Calculations on orthorhombic CaZrO3 (+2.4% equibiaxial strain in (010), other strain components zero) with PBEsol yield a theoretical lowest direct bandgap of 3.861 eV.

With LDA, we obtain for Ga4AlP5 [R3m, no. 160] a theoretical lowest direct bandgap of 1.587 eV.

Calculations on In5AlAs4Sb2 [Pmm2] with r2SCAN (remark: doubtful: the gap is so narrow that the bands may be crossed or inverted) yield a theoretical lowest direct bandgap of 0.133 eV.

With HSE06, we obtain for β-BaB2O4 (+1% uniaxial strain parallel to [0001]) a theoretical lowest direct bandgap of 6.635 eV.